| Formula | Case | Theory | Remark | Result |
|---|---|---|---|---|
| decomposition of surface-bound CH3C(C)CH3 to surface-bound CH3C(C)CH2 and hydrogen adatom on Ir(111) | - | harmonic transition-state theory on rev-vdW-DF2 | this method missed its lab check on barriers | log10 of the forward rate constant in s⁻¹ at 200 °C 5.8; log10 of the forward rate constant in s⁻¹ at 300 °C 7.0; log10 of the forward rate constant in s⁻¹ at 400 °C 7.9; base-10 logarithm of the per-site reverse rate constant in s⁻¹ at 300 °C and unit coverages 6.3 |
| the gas-phase reaction Ti(nBu)(NMe2)3 → TiH(NMe2)3 + C4H8 | C4H8: 1-butene | transition-state theory on ωB97M-V | not checked against measurements | decadic logarithm of k∞ in s⁻¹ at a temperature of 200 °C -4.1; decadic logarithm of k∞ in s⁻¹ at a temperature of 300 °C -1.2; decadic logarithm of k∞ in s⁻¹ at a temperature of 400 °C 0.9 |
| amorphous InGaZnO4 of low density (5.53 g/cm³) | In atom (neighbours O at 2.09, 2.15, 2.16 and 2.16 Å; nearest metal Zn at 2.91 Å; 1.85 Å from the defect) with the most spin in its sphere at an O vacancy (charge +1; the missing O was bonded to 3 In and 1 Zn; nearest metals In at 1.9 Å, Zn at 2.2 Å, In at 2.5 Å, In at 2.8 Å and In at 2.9 Å) | HSE06 on r²SCAN geometries | a learned potential made the glass; this form is never the stable one in HSE06 | integrated s spin density within the atom's PAW sphere 0.094 electrons; np↑ − np↓ within the atomic PAW sphere 0.061 electrons; net spin of d character in the atom's projector augmented-wave sphere 0.015 electrons |
| the gas-phase dissociative electron attachment e⁻ + ReO2F3 → ReO2F2 + F⁻ | - | r²SCAN-D4//ωB97X-D3(BJ) | not checked against measurements | minimum energy thermochemically required for the reaction at 0 K 1.15 eV |